Computed values

[HSE06 hybrid DFT] hexagonal lanthanum(III) oxide, substitutional nickel impurity at the lanthanum site, charge +1, spin 2, about Cs symmetry, nucleus: La with 7 O at 2.37 to 2.76 Å, 3.93 Å from the atom with the most spin, mean of 2 alike (remark: hardly checked against measurements for such a metal; a lower, rearranged state exists; the isotropic part lacks core polarization): isotropic part of the ¹³⁹La hyperfine tensor = 3.76 MHz, ¹³⁹La dipolar hyperfine term A_dip (A∥ = A_iso + 2A_dip) = 1.01 MHz
[harmonic transition-state theory on optB88-vdW//rev-vdW-DF2] elementary step CHNH* → HCN* + H* on the Al/Cu-terminated η2-CuAl(001) surface, with cell axes ordered b < c < a (remark: the same calculation in rev-vdW-DF2 missed its lab check on barriers): log10(k_f/s⁻¹) at 200 °C = -2.8, log10(k_f/s⁻¹) at 300 °C = 0.0, log10(k_f/s⁻¹) at 400 °C = 2.0, log10 k_b (s⁻¹ per site, unit coverages) at 300 °C = 3.2
[r2SCAN ΔSCF on HSE06 geometries] Al2O3 layer on the (110) surface of In0.5Ga0.5As, added F atom (bonded to 1 Ga at 1.92 Å; 2.9 Å into the In0.5Ga0.5As from the interface) at an As dangling bond (backed by two Ga and one In) with added F (charge -2; 1.7 Å into the In0.5Ga0.5As from the interface) in a stack (remark: atoms' shifts narrowly missed their lab check; one small model of the interface; the alloy is an ordered stand-in; the passivant doesn't stay bonded at the defect; the defect has rebonded away from its first site): F 1s BE referenced to the In0.5Ga0.5As VBM (calibrated to a single experimental peak) = 683.11 eV
[r2SCAN meta-GGA] wurtzite-structure ZnO with 25% of its cation sites occupied by Cd, (0001) film at 0% biaxial strain, one quasi-random Zn36Cd12O48 cell (remark: the same calculation in r2SCAN+rVV10 missed its lab check): ordinary component of the high-frequency dielectric tensor, E ⊥ c = 4.95, high-frequency relative permittivity ε_∞ along c = 4.97
[transition-state theory on ωB97M-V//r2SCAN+rVV10] amorphous ZrF4, ligand transfer F* + SiCl2(CH3)2 → Cl* + SiFCl(CH3)2, which hands Cl to a top Zr atom (originally bonded to 6 F), 1.39 nm² cell (remark: r2SCAN+rVV10 missed its lab check on barriers; one site of one small amorphous model): log10 of the reaction rate per free site (s⁻¹) from the gas at 1 Torr and 150 °C = -2.1, log10 of the reaction rate per free site (s⁻¹) from the gas at 1 Torr and 250 °C = -1.7, log10 of the reaction rate per free site (s⁻¹) from the gas at 1 Torr and 350 °C = -1.3, log10 of the kinetic constant in s⁻¹ for the adsorbed molecule passing over the barrier at 150 °C = 3.9, log10 of the kinetic constant in s⁻¹ for the adsorbed molecule passing over the barrier at 250 °C = 5.5, log10 of the kinetic constant in s⁻¹ for the adsorbed molecule passing over the barrier at 350 °C = 6.6
[HSE06 on r2SCAN+rVV10 geometries] rutile TiO2 with 4 P for Ti and 1 Ti vacancy in 12 formula units, lowest arrangement found, stress-free, space group C2 (remark: not checked against measurements; the rutile cell is partly reconstructed): theoretical bandgap = 4.13 eV
[B2GP-PLYP-D3(BJ)//ωB97X-D3(BJ)] gaseous SiF3(iPr-amd), name: (N,N'-diisopropylacetamidinato)trifluorosilane (remark: not checked against measurements): ionization energy without geometry relaxation = 8.61 eV, adiabatic ionization energy = 8.26 eV
[HSE06-D3(BJ)//r2SCAN+rVV10] BaF2(111), reaction Ba* + 2 F* + CO(g) → Ba vacancy + BaF2(CO)(g) at a top Ba atom (originally bonded to 7 F), 1.48 nm² cell (remark: not checked against measurements): overall energy of reaction per atom etched = 5.65 eV
[r2SCAN meta-GGA] C-type scandium(III) oxide, hydrogen in an interstitial position next to hydrogen in an interstitial position, charge 0 (remark: such values missed their lab check, which had only other elements): initial-state Sc 2p core-level binding-energy shift relative to the perfect crystal, averaged over 2 atoms 2.2 Å from the defect center = 0.24 eV, ΔE_B(Sc 2p) w.r.t. perfect bulk (initial-state approx., 1 atom, 2.3 Å from defect center) = 0.16 eV, ΔE_B(Sc 2p) w.r.t. perfect bulk (initial-state approx., 1 atom, 2.5 Å from defect center) = 0.13 eV, ΔE_B(Sc 2p) w.r.t. perfect bulk (initial-state approx., 1 atom, 3.7 Å from defect center) = -0.01 eV, ΔE_B(Sc 2p) w.r.t. perfect bulk (initial-state approx., 1 atom, 3.9 Å from defect center) = -0.10 eV, ΔE_B(Sc 2p) w.r.t. perfect bulk (initial-state approx., 1 atom, 4.0 Å from defect center) = -0.09 eV
[LAK ΔSCF on r2SCAN geometries] amorphous gallium-zinc oxide (2:1 Ga:Zn), Ga atom (neighbours O at 1.87, 1.88, 1.99 and 2.00 Å; H at 1.63 Å; nearest metal Ga at 2.89 Å; 1.63 Å from the defect) at an O vacancy holding one H (charge -1; as H on metal; the missing O was bonded to 2 Ga and 1 Zn; nearest metals Zn at 1.8 Å, Ga at 1.8 Å, Ga at 2.4 Å, Ga at 3.0 Å and Ga at 3.2 Å) (remark: not checked against measurements; a learned potential made the glass; it may ionize in a larger cell; metals trap two of the electrons; without the cell's charged background, about 0.2 eV higher per unit of positive charge): Ga 2p binding energy relative to the average for gallium in the defect-free film = -0.12 eV
[rev-vdW-DF2//r2SCAN+rVV10] N2O adsorbate on bixbyite Y2O3(111) bearing 3.1 bridging F per nm² from fluorination, coverage 0.52 per nm², intact (remark: not checked against measurements): adsorption energy (negative if bound) = -0.37 eV
[r2SCAN meta-GGA] amorphous In-Ga-Zn oxide (In:Ga:Zn = 2:3:1), Zn atom (bonded to 4 O; 2.67 Å from the defect) at interstitial H (charge +1; as a hydroxyl; nearest metals Ga at 2.5 Å, In at 2.6 Å, Zn at 2.7 Å, In at 2.8 Å and Ga at 2.8 Å) (remark: such values missed their lab check; a learned potential made the glass): ⁶⁷Zn quadrupolar coupling constant C_Q = 45.2 MHz, quadrupolar asymmetry = 0.31
[PBE0-D3(BJ)/SMD//B3LYP-D4] aqueous Sn(OH)3-OSn(OH)3 + H3PO4 reaction (Sn–O cleavage, SnO2 cluster model), 2 further explicit waters, etchant at 1 mol/L, a path on which the metal first binds the new group (remark: this method missed its lab check; includes the metal's uptake of water; the metal may hold too few waters; forms with a further bridge, which can be much lower, were left out): Gibbs free energy of the reactant complex relative to the separated reactants at 25 °C = -57.6 kJ/mol, free energy of TS1 (Sn–O formation with H transfer) relative to the isolated reactants at 25 °C = -42.4 kJ/mol, Gibbs energy change at 25 °C from the separated reactants to the first intermediate (bond uncleaved, metal bearing a new group other than water) = -88.8 kJ/mol, free energy of intermediate 2, with the bond unbroken and a new non-aqua ligand on the metal centre, relative to the isolated reactants at 25 °C = -102.4 kJ/mol, relative Gibbs energy of the post-reaction complex (25 °C, separated reactants as zero) = -63.9 kJ/mol
[PBE0-D3(BJ)/SMD//B3LYP-D4 with 12 explicit outer waters] complexation of aqueous Pt(OH)4(H2O)2 by C2H7NO to form Pt(C2H6NO)(OH)3(H2O) plus 2 H2O, ligand, in any protonation state: ethanolamine (remark: not checked against measurements, and ωB97M-V/SMD's mean absolute error on binding constants is 2.5 log units): log10 equilibrium constant (25 °C) = 14.4
[r2SCAN+rVV10 on rescaled r2SCAN geometries] tantalum disilicide (TaSi2) in P6222, No. 180, nitrogen trapped by the tantalum vacancy (remark: not checked against measurements): log10 of the vacancy-to-host-atom ratio at which half of the nitrogen is trapped at 100 °C = -14.6, log10 of the vacancy-to-host-atom ratio at which half of the nitrogen is trapped at 400 °C = -8.4, log10 of the vacancy-to-host-atom ratio at which half of the nitrogen is trapped at 800 °C = -5.5
[HISS + transition-state theory with r2SCAN prefactors] oxygen vacancy in amorphous In–Ga–O (In:Ga = 3:1), 180-atom sample no. 3 (remark: a learned potential made the glass; not checked against measurements): log10 of the defect diffusion coefficient in cm²/s at 100 °C, with the Fermi level at the CBM and trapping at charge 0 = -19.8
[binary-encounter-Bethe (BEB) theory on G0W0 levels//ωB97X-D3(BJ)] gaseous Ni(allyl), name: (allyl)nickel (remark: not checked against measurements): total ionisation cross section σ_ion for 8 eV electrons = 0.157 Å², total ionisation cross section σ_ion for 10 eV electrons = 0.804 Å², total ionisation cross section σ_ion for 12 eV electrons = 1.58 Å², total ionisation cross section σ_ion for 15 eV electrons = 3.08 Å², total ionisation cross section σ_ion for 20 eV electrons = 5.68 Å², total ionisation cross section σ_ion for 30 eV electrons = 9.37 Å²
[ωB97M-V/SMD//B3LYP-D4] B–O bond cleavage in B(OH)2-OSi(OH)3 (a borosilicate glass cluster model) by H3PO4 in aqueous solution, no further explicit waters, etchant at 1 mol/L, an alternative to the lowest path found, associative path (remark: this method missed its lab check): Gibbs free energy of activation ΔG‡ at 25 °C for the greatest climb from the reactants or any previously reached minimum = 54.3 kJ/mol
[r2SCAN on HSE06 geometries] monoclinic hafnium dioxide, substitutional titanium impurity at the hafnium site next to nitrogen in an interstitial position, charge +2, spin 1/2, about C1 symmetry, nucleus: Ti with 7 O at 1.88 to 2.22 Å and 1 N at 2.59 Å, part of the defect, 2.59 Å from the atom with the most spin: Voronoi spin population of the atom = 0.006 electrons
[PBEsol on HSE06 geometries] HfZrO4 in Pc, Mg on Hf's site next to Si on Hf's site, polar orthorhombic phase, Hf and Zr in alternate (001) planes, charge -1, spin 1/2, about C1 symmetry (remark: this charge is never the stable one): net unpaired spin on all hafnium atoms combined = -0.01 electrons, net unpaired spin on all magnesium atoms combined = 0.00 electrons, net unpaired spin on all oxygen atoms combined = 1.02 electrons, net unpaired spin on all silicon atoms combined = 0.00 electrons, net unpaired spin on all zirconium atoms combined = -0.01 electrons
[PBEsol ΔSCF on r2SCAN geometries] 2H-molybdenum(IV) sulfide, substitutional chlorine impurity at the sulfur site next to a substitutional niobium impurity at the molybdenum site, 2H polytype, at the measured lattice, charge 0, atom: Mo with 5 S at 2.39 to 2.40 Å and 1 Cl at 2.47 Å, 2.5 Å from the defect (remark: such values missed their lab check, which had only other elements): Mo 3d BE shift vs. pristine crystal = 0.11 eV
[r2SCAN meta-GGA] non-crystalline In–Ga–Zn oxide with [In]:[Ga]:[Zn] = 2:1:1, H atom (neighbours Zn at 1.85 Å (which has 4 O), Ga at 1.87 Å (4 O), In at 1.97 Å (4 O); nearest O at 2.46 and 2.58 Å) at an O vacancy holding two H (charge 0; as two H on metals; the missing O was bonded to 1 In, 2 Ga and 1 Zn; nearest metals Ga at 1.7 Å, Zn at 1.8 Å, In at 2.2 Å, Ga at 3.1 Å and In at 3.7 Å) (remark: such values missed their lab check, which had only other elements; a learned potential made the glass): ²H quadrupole coupling constant C_Q = -0.032 MHz, quadrupolar asymmetry = 0.67
[r2SCAN meta-GGA] cubic gallium(III) arsenide, substitutional fluorine impurity at the arsenic site, charge 0, C2v symmetry: mean F–Ga distance over 2 neighbors of the defect F atom in a 64-site cell with one k-point = 2.037 Å, total magnetic moment (spin contribution) = 0 μ_B
[harmonic transition-state theory on RPBE//rev-vdW-DF2] surface reaction Al(CH3)2Cl2* → Al(CH3)Cl2* + CH3* on θ-phase CuAl2(101) (Al/Cu termination) (remark: DFT didn't follow the whole path): log10(k_f/s⁻¹) at 200 °C = 4.2, log10(k_f/s⁻¹) at 300 °C = 5.6, log10(k_f/s⁻¹) at 400 °C = 6.6, log10 k_b (s⁻¹ per site, unit coverages) at 300 °C = 3.6
[r2SCAN+rVV10] 4H-SiC(000-1) surface with every top-layer C capped by one H, after 9.2 H per nm² are exchanged for F, removal of one surface atom as SiF(g), 0.98 nm² cell (remark: not checked against measurements; a rebuilt layer, which a real surface needn't reach; an upper bound; on the hexagonally stacked one of this polytype's two terraces; this coverage is unstable against its neighbours, or a lower structure was missed): removal energy of the most easily removed site found, with surface species providing any ligands = 7.67 eV
[DFT (PBEsol)] bulk diffusion of N in Cu (remark: the same calculation in r2SCAN missed its lab check): Q_d, including any defect formation = 1.08 eV
[rev-vdW-DF2] CH2CHC/Pt(111): smallest bond length between C of the adsorbate and Pt of the surface = 1.97 Å, d_max(C-C) within the adsorbate = 1.50 Å, intramolecular C–H bond length of the adsorbed species = 1.10 Å
[r2SCAN meta-GGA] B1 magnesia, substitutional lead impurity at the magnesium site, net spin 0 μB at charge +2 and 1 μB at charge +1 (remark: this method missed its lab check): E(2+/+) - E_VBM = 2.10 eV, E_CBM - E(2+/+) = 3.59 eV
[HSE06 hybrid DFT] diamond cubic silicon in Fd-3m, No. 227, bismuth on a lattice site next to sulfur on a lattice site, in its lowest form at each charge: E(+/0) - E_VBM = 1.03 eV, pressure derivative of the (+1/0) level position above the valence-band maximum = -5 meV/GPa, rate of change with pressure of E_C − E_T for the (+1/0) level = -12 meV/GPa
[r2SCAN meta-GGA] Ni_Al at the Al-terminated θ-CuAl2(001)/O-terminated α-quartz SiO2(0001) coincidence interface, substituting on the most compressed Al site, one solute atom per 1.08 nm², matched at 3:5 surface cells, rotated by 15°, SiO2 strained by 3.5% and -0.4% (remark: not checked against measurements; an idealized interface, with no sites tried inside the SiO2; the partner has distorted; may depend strongly on the coverage): energy change on moving the solute from a substitutional site in bulk CuAl2 to the segregation site = -0.77 eV
[RPBE on rescaled r2SCAN geometries] niobium phosphide (NbP) in I41md, No. 109, isolated [100] nanowire with a diameter of 1.71 nm, made, 48 atoms per repeat, as Nb24P24, 300 K, current along the wire (remark: not checked against measurements): ballistic conductance G_b = 6.19 G₀, ballistic conductance normalised to cross-sectional area = 0.206 ×10¹⁵ S/m², ballistic conductance per unit area normalised by its bulk value = 3.32, electrical conductivity normalized to the bulk value for the same constant relaxation time = 1.04, ratio of majority-spin to total ballistic conductance = 59 %
[r2SCAN+rVV10] beryllium-doped Hf0.5Zr0.5O2 in the polar Pca2_1 phase, Be on 3.12% of cation sites with compensating V_O on 1.56% of O sites, (111) film at +2% biaxial strain, one quasi-random Zr16Hf15BeO63 cell, uniform polarization reversal with the polar and spacer layers swapping roles (remark: this method missed its lab check; another path to the same state is lower; real films switch at far lower fields): E_c,int from the path's maximum slope, forward direction = 26.3 MV/cm, theoretical intrinsic coercivity from the steepest slope of the polarization-reversal path, backward = 13.0 MV/cm